DFT results

- NiS5Ta (space group Cmcm, #63): r2SCAN+rVV10 absorption of a small sphere in water (400 to 700 nm) 19 μm²/μm³, absorption of a small sphere in water (700 to 1350 nm) 5.7 μm²/μm³
- SrCa6Mg6 (space group Immm): r2SCAN meta-GGA absorption of a small sphere in water (400 to 700 nm) 48 μm²/μm³, absorption of a small sphere in water (700 to 1350 nm) 3.3 μm²/μm³
- Pd2ZnAl4 (space group P4/mmm): r2SCAN meta-GGA absorption of a small sphere in water (400 to 700 nm) 15 μm²/μm³, absorption of a small sphere in water (700 to 1350 nm) 6.2 μm²/μm³
- BHO3Yb (space group P21/c, #14): r2SCAN meta-GGA absorption of a small sphere in water (400 to 700 nm) 10 μm²/μm³, absorption of a small sphere in water (700 to 1350 nm) 2.7 μm²/μm³
- NaZn13-type Co13La: r2SCAN meta-GGA absorption of a small sphere in water (400 to 700 nm) 12 μm²/μm³, absorption of a small sphere in water (700 to 1350 nm) 4.6 μm²/μm³
- AsB2Ca3Pt9 (space group P-3m1, #164): r2SCAN meta-GGA absorption of a small sphere in water (400 to 700 nm) 19 μm²/μm³, absorption of a small sphere in water (700 to 1350 nm) 4.6 μm²/μm³
- AlPt2Sc2 (space group C2/c, #15): r2SCAN meta-GGA absorption of a small sphere in water (400 to 700 nm) 19 μm²/μm³, absorption of a small sphere in water (700 to 1350 nm) 5.9 μm²/μm³
- C2InNb4Zn (space group P-6m2, #187): r2SCAN meta-GGA absorption of a small sphere in water (400 to 700 nm) 12 μm²/μm³, absorption of a small sphere in water (700 to 1350 nm) 5.0 μm²/μm³
- CaLaNiRh (space group Amm2, #38): r2SCAN meta-GGA absorption of a small sphere in water (400 to 700 nm) 15 μm²/μm³, absorption of a small sphere in water (700 to 1350 nm) 5.1 μm²/μm³
- CaCuIn3 (space group I4mm): r2SCAN meta-GGA absorption of a small sphere in water (400 to 700 nm) 12 μm²/μm³, absorption of a small sphere in water (700 to 1350 nm) 6.1 μm²/μm³
- Zr2Se (space group P63/mmc): r2SCAN meta-GGA absorption of a small sphere in water (400 to 700 nm) 13 μm²/μm³, absorption of a small sphere in water (700 to 1350 nm) 3.7 μm²/μm³
- CaCuZn (space group Pnma, #62): r2SCAN meta-GGA absorption of a small sphere in water (400 to 700 nm) 25 μm²/μm³, absorption of a small sphere in water (700 to 1350 nm) 4.8 μm²/μm³
- Mg2ZrPd9 (space group P4/mmm): r2SCAN meta-GGA absorption of a small sphere in water (400 to 700 nm) 13 μm²/μm³, absorption of a small sphere in water (700 to 1350 nm) 6.4 μm²/μm³
- CSc2Sn2Y2 (space group I4/mmm, #139): r2SCAN meta-GGA absorption of a small sphere in water (400 to 700 nm) 16 μm²/μm³, absorption of a small sphere in water (700 to 1350 nm) 4.0 μm²/μm³
- Rh4ZnAl3 (space group Pmmm): r2SCAN meta-GGA absorption of a small sphere in water (400 to 700 nm) 16 μm²/μm³, absorption of a small sphere in water (700 to 1350 nm) 6.2 μm²/μm³
- As2CaPdRh (space group I-4m2, #119): r2SCAN meta-GGA absorption of a small sphere in water (400 to 700 nm) 20 μm²/μm³, absorption of a small sphere in water (700 to 1350 nm) 7.7 μm²/μm³